porous organosilicate glass (SiCOH) with two methyl groups to three Si (modelled as Si27C18O45H54), reaction Si-CH3 + CH3OH → Si-OCH3 + CH4 of one molecule with one Si-CH3 bond, at one 1.84 Å bond picked as typical, with the attacked Si bonded to 3 O and 1 C, and the leaving C to 3 H and 1 Si at angles of 111°, 111° and 111° to the bond by transition-state theory on r2SCAN+rVV10 (remark: not checked against measurements; the glass is a bond-switching model; no tunnelling or back reaction) → pre-exponential factor including the ZPE term at 900 °C (log10 of the value in s⁻¹) 12.0
amorphous SiOₓ with x = 1.5 (modelled as Si44O66), reaction Si-O + HCl → Si-Cl + H-O of one molecule with one Si-O bond, at one 1.66 Å bond picked for a low transition state, with the attacked Si bonded to 2 O and 2 Si, and the leaving O to 2 Si at an angle of 145° to the bond by transition-state theory on r2SCAN+rVV10 (remark: not checked against measurements; the glass is a bond-switching model; rough, as the saddle's unstable mode wasn't resolved; no tunnelling or back reaction) → pre-exponential factor including the ZPE term at 900 °C (log10 of the value in s⁻¹) 12.0
hydrogenated amorphous SiC with 42 atomic percent hydrogen (simulated as Si<sub>40</sub>C<sub>44</sub>H<sub>60</sub>), reaction Si-CH3 + HBr → Si-Br + CH4 of one molecule with one Si-CH3 bond, one representative site: d(Si–C) = 1.89 Å, attacked Si neighbors 4 C, leaving C neighbors 3 H + 1 Si, ∠Si–C–X = 111°, 111°, 112° from this bond by transition-state theory on r2SCAN+rVV10 (remark: not checked against measurements; the glass is a bond-switching model; no tunnelling or back reaction) → pre-exponential factor including the ZPE term at 900 °C (log10 of the value in s⁻¹) 13.3
amorphous HfSiO4, reaction Si-O + CH3OH → Si-OCH3 + H-O of one molecule with one Si-O bond, at one 1.62 Å bond picked for a low transition state, with the attacked Si bonded to 4 O, and the leaving O to 1 Si and 2 Hf at angles of 93° and 171° to the bond by transition-state theory on r2SCAN+rVV10 (remark: not checked against measurements; a learned potential made the glass; other bonds change too; the highest of 2 saddles; includes the molecule's move from another atom, where it may react more easily; the attacked bond doesn't fully break; a higher saddle may lie on the way; no tunnelling or back reaction) → pre-exponential factor including the ZPE term at 25 °C (log10 of the value in s⁻¹) 14.6, pre-exponential factor including the ZPE term at 400 °C (log10 of the value in s⁻¹) 13.6, pre-exponential factor including the ZPE term at 900 °C (log10 of the value in s⁻¹) 13.3